Calculated properties

| Compound | Symmetry | Case | experimental value | Functional | Result |
|---|---|---|---|---|---|
| Au2 Cs4 P1 Sb1 | Amm2 | - | - | rSCAN | theoretical direct gap Eg,dir 1.350 eV |
| Cd3SbBr3 | Pm-3m | - | - | N12 | atomic volume 28.2 Å^3/atom |
| β-Al2TiO5 | Cmcm | +2.4% biaxial strain in the (001) plane | - | SevenNet-0 (machine-learned potential) | atomic volume 10.8 Å^3/atom |
| manganese silicide Mn3Si | P63/mmc | ↑↑↓ spin order | Mn3Si (DO3, Fm-3m): ordered moment = 1.7 μB (for Mn, B site, neutron diffraction) | hybrid DFT (HSE06) | density of states within about 0.2 eV of the Fermi energy 0.294 states/eV per atom; spin polarisation near the Fermi level -10.31 %; largest on-site spin moment 3.426 μB |
| RbKSe5 | Cm | - | - | hybrid DFT (HSE06) | average electron effective mass 0.39 m₀ |
| LaPt2Ga2 intermetallic | P4/nmm | - | - | PET-OMAD-S (machine-learned potential) | isotropic shear modulus μ (Hill approximation) 18.33 GPa; Young's modulus (Voigt–Reuss–Hill average) 52.36 GPa; second-order elastic constant C11 140.3 GPa; second-order elastic constant C12 100.0 GPa; second-order elastic constant C13 114.9 GPa; second-order elastic constant C33 160.7 GPa |
| Ag6Pd | R-3 | - | - | DFT (r2SCAN) | formation energy from the elements -0.04 eV/atom |
| YCo2NiGa4 intermetallic | R-3m | under uniaxial strain of -1% in the [0001] direction | - | HISS | theoretical electronic band gap 0.00 eV |
| indium scandium nitride In3Sc2N5 | C2/m | - | - | DFT (r2SCAN) | shortest Sc–X distance (X in the first shell) 2.255 angstrom; distance from scandium to the furthest atom in its first coordination sphere 2.313 angstrom |
| S4 Se1 Ti1 | P2/m | - | - | HSE06+D3 | theoretical electronic band gap 1.01 eV |
| MnCoAl intermetallic | I4mm | - | - | DFT-PBEsol | magnetic moment 0.98 μB/atom |
| Ta6V2Pd intermetallic | Immm | under uniaxial strain of +1.5% in the [010] direction | - | r2SCAN+SOC | density of states within about 0.2 eV of the Fermi energy 0.887 states/eV per atom |